First-principles data

Task: estimate the ωB97X-D3(BJ) result for gaseous PtF5⁺ (triplet, cation of: platinum pentafluoride).
Answer: shortest Pt-F distance (center to ligand) 1.804 Å, longest Pt-F distance (center to ligand) 1.839 Å, smallest F-Pt-F angle 90 degrees and largest F-Pt-F angle 178 degrees